Within HSE, the cesium silver chromium chloride CsAgCrCl$_6$ in C2, No. 5 is found to have a calculated least direct gap of 1.61 eV.
the Ca-Mg-Ir-Ga compound Ca$_2$MgIr$_3$Ga$_4$ in P-4m2, No. 115 was studied in r²SCAN, where its states at Fermi level with spin-orbit coupling equals 0.47 per eV per atom.
Within r2SCAN+rVV10, Ba$_3$OTe$_2$ in Pnma, No. 62 is found to have a volume of 36.3 Å³/atom.
HfTi2V in P4/mmm was studied in r²SCAN, where its elastic constant (C11) equals 178 GPa, its elastic constant (C12) equals 81.7 GPa, its elastic constant (C13) equals 84.8 GPa, its elastic constant (C33) equals 156 GPa, its elastic constant (C44) equals 67.6 GPa and its elastic constant (C66) equals 48.1 GPa.
Within r²SCAN, the magnesium manganese boride MgMnB$_4$ in Pbam, No. 55 is found to have a calculated band gap of 0.00 eV.
FeCo3Zn2 in Cmmm was studied in r²SCAN, where its volume equals 11.6 Å³/atom.
the yttrium cobalt telluride Y$_4$CoTe in Pnma, No. 62 was studied in r²SCAN, where its sizes of spin moments (with spin-orbit coupling, Co) equals 1.30 μB.
C22H30FeO4 in P-1 was studied in r2SCAN with spin–orbit coupling, where its valence spin splitting equals 0.00 meV, its valence spin splitting coefficient α equals 0.00 eV Å, its conduction spin splitting equals 0.00 meV and its conduction spin splitting coefficient α equals 0.00 eV Å.